Computed values

Ca2In (Pnma, No. 62) by r²SCAN → flat-surface solar absorptance 42 %, localized surface plasmon resonance quality factor −ε_1/ε_2 at 555 nm 0.37, reflectivity at 555 nm 57 %, visible light transmission (VLT) at 10 nm film thickness 32 %, polarised reflectance contrast ΔR at 555 nm 17 points
OsPTi (P-62m, No. 189) by r²SCAN → flat-surface solar absorptance 46 %, localized surface plasmon resonance quality factor −ε_1/ε_2 at 633 nm 0.00, reflectivity at 633 nm 52 %, visible light transmission (VLT) at 10 nm film thickness 18 %, polarised reflectance contrast ΔR at 633 nm 3 points
AuGeLi (F-43m, No. 216) by r²SCAN → flat-surface solar absorptance 20 %, localized surface plasmon resonance quality factor −ε_1/ε_2 at 633 nm 2.63, reflectivity at 633 nm 85 %, visible light transmission (VLT) at 10 nm film thickness 47 %, polarised reflectance contrast ΔR at 633 nm 0 points, ratio of the second-largest to the largest principal plasma energy 1
In3Te (Pm-3m, No. 221) by r2SCAN+rVV10 → flat-surface solar absorptance 33 %, localized surface plasmon resonance quality factor −ε_1/ε_2 at 532 nm 0.28, reflectivity at 532 nm 62 %, visible light transmission (VLT) at 10 nm film thickness 18 %
KNaSn (P6_3/mmc, No. 194) by r2SCAN+rVV10 → flat-surface solar absorptance 47 %, localized surface plasmon resonance quality factor −ε_1/ε_2 at 1064 nm 4.02, reflectivity at 1064 nm 38 %, visible light transmission (VLT) at 10 nm film thickness 45 %, polarised reflectance contrast ΔR at 1064 nm 85 points
GaInLi (Cmcm, No. 63) by r²SCAN → flat-surface solar absorptance 23 %, localized surface plasmon resonance quality factor −ε_1/ε_2 at 250 nm 2.50, reflectivity at 250 nm 78 %, visible light transmission (VLT) at 10 nm film thickness 14 %
Nb5Se4 (I4/m, No. 87) by r²SCAN → flat-surface solar absorptance 44 %, visible light transmission (VLT) at 200 nm film thickness 0.0 %
ThTe (Pm-3m) by r2SCAN+rVV10 → flat-surface solar absorptance 50 %, localized surface plasmon resonance quality factor −ε_1/ε_2 at 555 nm 0.00, reflectivity at 555 nm 42 %, visible light transmission (VLT) at 10 nm film thickness 45 %, polarised reflectance contrast ΔR at 555 nm 0 points
CaSn3 (Pm-3m, No. 221) by r²SCAN → flat-surface solar absorptance 17 %, localized surface plasmon resonance quality factor −ε_1/ε_2 at 633 nm 1.56, reflectivity at 633 nm 84 %, visible light transmission (VLT) at 10 nm film thickness 18 %
In2PbS4Zr2 (P-3m1, No. 164) by r2SCAN+rVV10 → flat-surface solar absorptance 41 %, localized surface plasmon resonance quality factor −ε_1/ε_2 at 633 nm 0.19, reflectivity at 633 nm 56 %, visible light transmission (VLT) at 10 nm film thickness 46 %, polarised reflectance contrast ΔR at 633 nm 34 points
CMo2Ta (I4/mmm, No. 139), wavelength: 633, thickness: 10 by r²SCAN → flat-surface solar absorptance 43 %, light transmittance τ_v for a 10-nm-thick layer 22 %, hyperbolic bandwidth 0.00 eV
IrLiMg2 (Fm-3m, No. 225) by r²SCAN → flat-surface solar absorptance 33 %, localized surface plasmon resonance quality factor −ε_1/ε_2 at 633 nm 0.63, reflectivity at 633 nm 67 %, visible light transmission (VLT) at 10 nm film thickness 27 %, polarised reflectance contrast ΔR at 633 nm 0 points, ratio of the second-largest to the largest principal plasma energy 1